First-principles data

Hf2Ga (I4/mcm), (101) surface, 8.3 Å film by PBEsol => near-Fermi-level density of states (DOS, window half-width ≈ 0.2 eV) 0.982 states/eV per atom
SnHf2SiO8 (Pmmm) by HSE06 => theoretical band gap E$_g$ 3.54 eV
Cd5ZnO6 (P-3m1), neutral O vacancy (site 3 of 3), 36-atom cell by HSE03 (remark: doubtful: the moment doesn't fit the electron count, so bands are partly filled on this k-mesh) => theoretical ε(lowest unoccupied) − ε(highest occupied) 0.000 eV, total magnetic moment per cell 0.509 μB, maximum atom-resolved spin moment 0.044 μB
iron, slab cut parallel to the (111) plane, thickness ≈ 7 Å, Co substituted for the outermost Fe by LDA (VWN) => near-Fermi-level density of states (DOS, window half-width ≈ 0.2 eV) 1.265 states/eV per atom, near-E$_F$ spin polarization -1.38 %, maximum atom-resolved spin moment 2.378 μB
pilsenite (Bi$_4$Te$_3$), (11-20) face, 4.4 Å slab by PBE+D3 (remark: doubtful: it includes the strain energy of another functional's geometry) => surface energy 0.47 J m⁻²
InB$_2$AlP$_4$ (Amm2) by PW91 => orientationally averaged effective hole mass (harmonic average) 0.291 m_0
ferroelectric LiTaO3 (R3c), W substituting for Ta, 1 in 8 by LDA (remark: doubtful) => total magnetic moment per cell 0.333 μB, maximum atom-resolved spin moment 0.167 μB
zinc-blende SiGe (F-43m), (110) surface, 6.0 Å film, hydrogen-capped by RPBE => IP 4.71 eV
TiMoN (110) surface (I4$_1$md), 7.4 Å slab by r2SCAN => vacuum work function 3.44 eV
rutile CrO2 (P42/mnm), (100) surface, 11.0 Å film by PBEsol (remark: doubtful: differences from other cells or methods may come from unequal k-meshes, smearings or other settings) => maximum atom-resolved spin moment 1.724 μB
Hf$_4$CN (010) surface (Cmmm), 3.8 Å slab by LDA => near-Fermi-level density of states (DOS, window half-width ≈ 0.2 eV) 0.940 states/eV per atom
TiV$_2$Fe$_3$ (P-3m1) by PBEsol => near-Fermi-level density of states (DOS, window half-width ≈ 0.4 eV) 1.062 states/eV per atom, near-E$_F$ spin polarization 45.59 %, maximum atom-resolved spin moment 0.828 μB, intraband plasma frequency ω$_p$ (isotropic average) 4.376 eV, basal-plane Drude plasma energy ħω_p 4.264 eV, c-axis Drude plasma frequency 4.591 eV
LiCuO$_2$ (100) surface (C2/m), 5.0 Å slab by HSEsol (remark: doubtful: the step to a band edge, which was taken from another method's bands, may not hold here) => IP 7.73 eV
Ni, (001) film, about 9 Å thick, with Ru for the outermost Ni by PBEsol => theoretical band gap E$_g$ 0.00 eV
PtPdSe$_4$ (010) surface (P2$_1$/c), 11.6 Å slab by PBEsol => vacuum work function 5.00 eV
SnGe$_2$SiO$_8$ (Pm) by PBE => volume 10.1 Å^3/atom
HfZr$_3$Si$_4$Se$_4$ (I4mm) by LDA (remark: doubtful: it includes the strain energy of another functional's geometry) => enthalpy of formation -1.17 eV per atom
Cd$_6$S$_5$Se (P3m1), neutral sulfur vacancy (V$_\text{S}$) (site 1 of 5), cell size N$_{atoms}$ = 36 by HSEsol => theoretical maximum gap around the Fermi energy 1.868 eV, theoretical ε(lowest unoccupied) − ε(highest occupied) 1.868 eV
spinel FeCo$_2$O$_4$ by PBE => volume 9.7 Å^3/atom
Pd$_4$Ni$_2$Si$_3$ (Amm2) by MACE-MPA-0 (machine-learned potential) (remark: without LO-TO splitting) => top zone-centre optical mode 368 cm-1
platinum disulfide, aluminum replacing platinum (Al$_\text{Pt}$) in a sheet, Al doping level: 25% by HSE06 => vacuum work function 6.90 eV
tantalum (Im-3m), substitutional zirconium (Zr$_\text{Ta}$), Zr doping level: 3.12% by PBEsol => near-Fermi-level density of states (DOS, window half-width ≈ 0.4 eV) 1.288 states/eV per atom
titanium dioxide (010) surface (Pnma), 7.5 Å slab by PBEsol => surface energy 0.44 J m⁻² [expt.: TiO2 (rutile, P42/mnm): mean surface energy = 2.2 J/m² (surface enthalpy)]
In3PSb2 (Imm2), (010) surface, 6.7 Å film by revTPSS => IP 4.79 eV